formula & system & method & remark & segregation energy from the ninth atomic layer to the top atomic layer (a covered site) (negative if favourable) [eV] & segregation energy from the ninth atomic layer to the top atomic layer (a threefold site next to one anion) (negative if favourable) [eV] & ΔE_seg, 9th → 5th atomic layer (< 0 if favourable) [eV] \\
\hline
GaP(001)-(2×2), H-covered & neutral O atom on P's site, a single H on every dimer, surface cell of 1.18 nm² & r2SCAN+rVV10 & this method missed its lab check; includes a rearrangement of the surface; the dopant has lost some of that site's bonds & -1.30 & -0.87 & -0.28 \\